Computed values

| crystal | space group | method | E_form [eV atom⁻¹] |
|---|---|---|---|
| TlCuMn2Te3 | Amm2 | r2SCAN+rVV10 | -0.31 |
| half-Heusler ScAuSn | - | r2SCAN+rVV10 | -0.85 |
| SrPbVI6 | R3, No. 146 | PBE | -0.94 |
| LiFe2NbO6 | R3, No. 146 | r2SCAN+U | -2.26 |